DFT results

clean Si(001)-(2×1) under +3.0% biaxial strain, reaction SiHCl3(g) → SiHCl2* + Cl* (dissociative adsorption; the two halves go to the two atoms of one dimer) at whichever two nearby dimer atoms give the lowest path (bare Si and bare Si), 2.51 nm² surface cell; transition-state theory on r2SCAN+rVV10 (remark: this method missed its lab check on barriers; a barrierless path may exist); log k (base 10, s⁻¹) referenced to the adsorbed state, T = 800 °C: 11.3; log k (base 10, s⁻¹) referenced to the adsorbed state, T = 1000 °C: 11.4
amorphous SiO₂ slab with an areal density of 4.1 OH per nm², etch step (*O)3Si(OH) + HF(g) + NH3(g) → (*O)2SiF(OH) + *OH + NH3(g) (HF breaking the Si-O back bond, with NH3 as the proton's relay), Si site with initial Si–O bond lengths of 1.60, 1.63, 1.64 and 1.64 Å, cell area 1.45 nm²; transition-state theory on HSE06-D3(BJ)//r2SCAN+rVV10 (remark: r2SCAN+rVV10 missed its lab check on barriers; a higher saddle may lie on the way; one patch of a glass that a learned potential made; one site of one small amorphous model; the products lie above the transition state; the saddle covers only a later part of the step; the surface is metastable, as it has a lower form); common logarithm of the elementary-step rate constant in s⁻¹ at 25 °C, referenced to the adsorbed state: -2.4; common logarithm of the elementary-step rate constant in s⁻¹ at 250 °C, referenced to the adsorbed state: 4.0; common logarithm of the elementary-step rate constant in s⁻¹ at 600 °C, referenced to the adsorbed state: 7.5
clean Si0.5Ge0.5(001)-2×1, reaction GeH4(g) → GeH3* + H* (dissociative adsorption) at the two atoms of one dimer (bare Si and bare Si), 2.46 nm² cell; transition-state theory on rev-vdW-DF2//r2SCAN+rVV10 (remark: r2SCAN+rVV10 missed its lab check on barriers; one random arrangement of the alloy); log k (base 10, s⁻¹) referenced to the adsorbed state, T = 800 °C: 10.4
hydroxylated α-Al₂O₃ substrate, (0001) face, bridging OH site density 15.3 nm⁻², reaction O-H* + SiH2(NEt2)2 → O-SiH2(NEt2)* + HNEt2 (first ligand exchange), 1.37 nm² surface cell; transition-state theory on rev-vdW-DF2//r2SCAN+rVV10 (remark: r2SCAN+rVV10 missed its lab check on barriers); log k (base 10, s⁻¹) referenced to the adsorbed state, T = 100 °C: 6.0; log k (base 10, s⁻¹) referenced to the adsorbed state, T = 200 °C: 7.3; log k (base 10, s⁻¹) referenced to the adsorbed state, T = 300 °C: 8.1; log k (base 10, s⁻¹) referenced to the adsorbed state, T = 400 °C: 8.6
adsorbate-free Ge(100) reconstructed p(2×2) with buckled dimers, reaction HfCl3* → HfCl2* + Cl* (further dissociation; following HfCl4 → HfCl3* + Cl*; the grafted Hf is bonded to two Ge of the surface), 1.28 nm² surface cell; transition-state theory on HSE06-D3(BJ)//r2SCAN+rVV10 (remark: not checked against measurements); log10 of the rate coefficient for crossing the barrier, in s⁻¹, at 100 °C: -10.4; log10 of the rate coefficient for crossing the barrier, in s⁻¹, at 200 °C: -5.4; log10 of the rate coefficient for crossing the barrier, in s⁻¹, at 300 °C: -2.2; log10 of the rate coefficient for crossing the barrier, in s⁻¹, at 400 °C: 0.1
clean Ir(111), reaction BCl3 → BCl2* + Cl* (dissociative adsorption), 1.02 nm² surface cell; transition-state theory on r2SCAN+rVV10 (remark: this method missed its lab check on barriers); log k (base 10, s⁻¹) referenced to the adsorbed state, T = 100 °C: 11.9
clean W(110), reaction OMe* + H* → MeOH (ligand's removal by adsorbed hydrogen; following MeOH → OMe* + H*), 1.13 nm² surface cell; transition-state theory on RPBE//r2SCAN+rVV10 (remark: not checked against measurements; the products lie above the transition state); log10 of the rate coefficient for crossing the barrier, in s⁻¹, at 100 °C: -8.5; log10 of the rate coefficient for crossing the barrier, in s⁻¹, at 200 °C: -3.8; log10 of the rate coefficient for crossing the barrier, in s⁻¹, at 300 °C: -0.8; log10 of the rate coefficient for crossing the barrier, in s⁻¹, at 400 °C: 1.4
H-covered GaN(0001)-2×2 with N adatoms, reaction B(C2H5)3(g) + H* → B(C2H5)2* + C2H6(g) (exchange with a surface group; the molecule's C atom bonds to the surface group's H atom, and the rest of the molecule stays on the surface) at a surface N adatom, 1.05 nm² cell; transition-state theory on r2SCAN+rVV10 (remark: not checked against measurements; a higher saddle may lie on the way); common logarithm of the rate constant in s⁻¹ for going from an intermediate over the barrier at 700 °C: 5.3; common logarithm of the rate constant in s⁻¹ for going from an intermediate over the barrier at 900 °C: 6.7; common logarithm of the rate constant in s⁻¹ for going from an intermediate over the barrier at 1100 °C: 7.6
otherwise uncovered Si(001)-2×1 surface, one P atom buried just below the reacting site, reaction SiH2* → SiH* + H* (decomposition of an adsorbed fragment; the group's H moves to a surface Si atom that is two bonds from its site) bridging the two atoms of one dimer (Si and Si), 2.36 nm² surface cell; transition-state theory on RPBE//r2SCAN+rVV10 (remark: r2SCAN+rVV10 missed its lab check on barriers); log10 of the rate coefficient for crossing the barrier, in s⁻¹, at 400 °C: 8.6; log10 of the rate coefficient for crossing the barrier, in s⁻¹, at 600 °C: 9.6; log10 of the rate coefficient for crossing the barrier, in s⁻¹, at 800 °C: 10.2; log10 of the rate coefficient for crossing the barrier, in s⁻¹, at 1000 °C: 10.7
β-Si₃N₄(0001) with mixed NH₂ (6.0 per nm²) and NH (6.0 per nm²) termination, reaction Ru(dmbd)(CO)3 → Ru(dmbd)(CO)2* + CO (neutral ligand's displacement; dmbd = 2,3-dimethylbutadiene), 1.50 nm² surface cell; transition-state theory on ωB97M-V//r2SCAN+rVV10 (remark: not checked against measurements); log k (base 10, s⁻¹) referenced to the adsorbed state, T = 100 °C: -10.6; log k (base 10, s⁻¹) referenced to the adsorbed state, T = 200 °C: -5.6; log k (base 10, s⁻¹) referenced to the adsorbed state, T = 300 °C: -2.4; log k (base 10, s⁻¹) referenced to the adsorbed state, T = 400 °C: -0.2
H-covered 4H-SiC(0001̄) with bilayer steps, apart from the reacting sites, reaction C2H5* → H* + C2H4(g) (β-hydride elimination; the group's β H atom goes to the Si atom that bore the alkyl) at two neighbouring atoms of a step's edge (Si-C2H5 and Si-H), 2.62 nm² surface cell; transition-state theory on rev-vdW-DF2//r2SCAN+rVV10 (remark: not checked against measurements); log10 of the rate coefficient for crossing the barrier, in s⁻¹, at 1100 °C: 2.3; log10 of the rate coefficient for crossing the barrier, in s⁻¹, at 1350 °C: 4.0; log10 of the rate coefficient for crossing the barrier, in s⁻¹, at 1600 °C: 5.3
clean 2×1-reconstructed Si(001) surface with one Sb atom at the nearest like surface site to which the reaction site is not bonded, reaction GeH4(g) → GeH3* + H* (dissociative adsorption) at the two atoms of one dimer (bare Si and bare Si), 2.36 nm² surface cell; transition-state theory on rev-vdW-DF2//r2SCAN+rVV10 (remark: r2SCAN+rVV10 missed its lab check on barriers); log k (base 10, s⁻¹) referenced to the adsorbed state, T = 800 °C: 10.5; log k (base 10, s⁻¹) referenced to the adsorbed state, T = 1000 °C: 10.8
clean Si(001)-(2×1) under +1.5% biaxial strain, reaction As (adatom) + Si (top layer) → As (top layer) + Si (adatom) (an adatom's exchange into the top layer), 2.44 nm² surface cell; transition-state theory on RPBE//r2SCAN+rVV10 (remark: not checked against measurements; a bare dimer is flat rather than buckled in some state; a structure isn't fully relaxed; on this stretched face a flat dimer may be lower; the path was followed in a higher electronic state); log10 of the rate coefficient for crossing the barrier, in s⁻¹, at 400 °C: 3.3; log10 of the rate coefficient for crossing the barrier, in s⁻¹, at 600 °C: 5.5; log10 of the rate coefficient for crossing the barrier, in s⁻¹, at 800 °C: 6.9; log10 of the rate coefficient for crossing the barrier, in s⁻¹, at 1000 °C: 7.9